Mg2 Ni4 Si3 (Cmce)
functional: DFT-r2SCAN
plasma frequency: 3.92 eV
rms Fermi velocity: 4.18 ×10⁵ m/s
resistivity times mean free path: 14.6 ×10⁻¹⁶ Ω m²
lowest plasma frequency: 3.54 eV
highest plasma frequency: 4.32 eV
resistivity times mean free path along best axis: 12.5 ×10⁻¹⁶ Ω m²

Al1 Au1 Mn1 (P4/mmm)
functional: DFT-r2SCAN
states at the Fermi level: 0.34 per eV per atom

Ga2 Ge1 Sc8 (C2/m)
functional: DFT-r2SCAN
Curie temperature: 116 K
mean field temperature: 243 K
Curie Weiss temperature: 243 K
magnon bandwidth: 186 meV

Ge2 Ir1 La1 Pd1 (P4/nmm)
functional: DFT-r2SCAN
resistivity times mean free path along worst axis: 32.9 ×10⁻¹⁶ Ω m²